Computed values

| crystal | space group | system | functional | remark | result |
|---|---|---|---|---|---|
| AgInSnTe4 | I-4 | - | SCAN+rVV10 | - | hole mass (harmonic mean over directions) 0.159 m_e |
| NbCuAg | P63/mmc | - | r2SCAN-L | - | volume 15.6 Å³ per atom |
| LiIn2SbTe2 | I-4m2 | - | rev-vdW-DF2 | doubtful: the gap is so narrow that the bands may be inverted | mean electron effective mass 0.04 electron masses |
| Ti4Fe | I4/m | at 6 GPa | DFT (r2SCAN) | - | change in volume -4.032 % |